1. Al₂Ti₆O(0001) surface in P3̄m1, 4.6-Å-thick slab: r²SCAN specific surface energy 2.36 J/m²
2. CuNi₂Mo(110) surface in P4/mmm, 5.5-Å-thick slab: HSE06 calculated band gap 0.00 eV
3. SrMg2PtSi in I4mm, (100) surface, 6.6 Å film: r2SCAN+D3(BJ) specific surface energy 1.30 J/m²
4. Ru₄VSi₃ in P4/mmm: OFR2 near-Fermi-level density of states (DOS, window half-width ≈ 0.4 eV) 0.443 states/eV per atom, spin polarization near E_F 63.90 %, maximum atom-resolved spin moment 0.980 Bohr magnetons
5. ZrCu₂S₃ in P2₁/m, sheet, 1L nanosheet: HSE06+D3 cleavage energy E_cl 0.32 J/m²
6. H₂InCl₅ in P1: rev-vdW-DF2 electron band mass 0.76 m_0
7. Ru₆NbTi₅(001) surface in Immm, 13.0-Å-thick slab: r²SCAN near-Fermi-level density of states (DOS, window half-width ≈ 0.2 eV) 0.602 states/eV per atom
8. Ni₃RuSi₈ in Fmmm, neutral silicon vacancy (site 1 of 2), 24-atom simulation cell: r²SCAN near-Fermi-level density of states (DOS, window half-width ≈ 0.4 eV) 0.284 states/eV per atom
9. Al₉Mg₅ in R3̄m, silicon-for-aluminum substitution (site 1 of 3), 1/36 substitution: LDA (remark: doubtful: it includes the strain energy of another functional's geometry) substitution energy 0.31 eV
10. Al₃CuIr₂Hf₃(101̄0) surface in P6̄2m, 12.4-Å-thick slab: PBEsol (remark: doubtful) near-Fermi-level density of states (DOS, window half-width ≈ 0.2 eV) 0.561 states/eV per atom
11. WLiFrO₄ in I4̄, nickel-for-lithium substitution, 1/4 substitution: BEEF-vdW calculated widest band gap in the vicinity of the Fermi level 0.917 eV, calculated E_gap (HOMO-LUMO) 0.917 eV
12. Co2PtSi2, (100) film, about 13 Å thick (on the ordered crystal's own axes), with Ni for the outermost Co: PBEsol near-Fermi-level density of states (DOS, window half-width ≈ 0.2 eV) 0.652 states/eV per atom